Simulation summary

r²SCAN predicts that Rb4ZnPAs (space group R3m) has an effective mass of electrons of 0.27 mₑ.
PBE+D3(BJ) predicts that Ge₂SiN₄ (space group R3m, rhombohedral) has an effective mass of electrons of 0.37 mₑ.
r²SCAN gives a 2D form of ordered PtSe₀.₂₅S₁.₇₅ (under an in-plane biaxial strain of +0.5%) an effective mass of electrons of 0.79 mₑ.
GGA-PBEsol gives ordered In₀.₅Al₀.₅N (space group P3m1, trigonal) (biaxial ε∥ = +1%, (0001) plane) an effective mass of electrons of 0.14 mₑ.
GGA-PBE gives SrPbZr₂O₆ (space group Pmm2, orthorhombic) (biaxial ε∥ = -1.6%, (010) plane) (remark: doubtful) an effective mass of electrons of 1.21 mₑ.
GGA-PBE predicts that SbFeO₃ (space group R3m, rhombohedral) (ε_[0001] = -0.75%, uniaxial) has an effective mass of electrons of 3.07 mₑ.
DFT-LDA predicts that GaN (space group P6₃/mmc, hexagonal) has an effective mass of electrons of 0.20 mₑ. In the lab, GaN (phase not stated) shows an electron mass of 0.2 m_e (weighted average over directions).
r²SCAN gives Cs₄Au₆S₅ (space group P31m, trigonal) an effective mass of electrons of 0.70 mₑ.
optB88-vdW gives ordered WSe₀.₂₅S₁.₇₅ (space group Cm, monoclinic) (biaxial ε∥ = -2%, (100) plane) (remark: doubtful) an effective mass of electrons of 0.49 mₑ.
GGA-PBEsol predicts that NaLaTa2O7 (space group P4/mmm) has an effective mass of electrons of 0.50 mₑ.
GGA-PBE predicts that BaTiO2S (space group P4/mmm) has an effective mass of electrons of 0.35 mₑ.
RPBE predicts that InGaO₃ (space group R32, rhombohedral) (biaxial ε∥ = +1.2%, (0001) plane) has an effective mass of electrons of 0.13 mₑ.
LAK gives ordered Ba₀.₅Ca₀.₅SnO₃ (space group P4/mmm, tetragonal) an effective mass of electrons of 0.24 mₑ.
DFT-LDA predicts that Sn2GeSiO8 (space group Pm) (-1.5% biaxial strain in the (001) plane) has an effective mass of electrons of 0.26 mₑ.
GGA-PBE gives ordered Ga₀.₅Al₀.₅N (space group P3m1, trigonal) (biaxial ε∥ = -0.5%, (0001) plane) an effective mass of electrons of 0.25 mₑ.
r2SCAN+rVV10 gives rock-salt AgCl (space group Fm-3m) (+4.5% shear strain between [001] and [110]) an effective mass of electrons of 0.28 mₑ. When unstrained AgCl (Fm-3m) is measured, the electron mass is 0.43 m_e (polaron).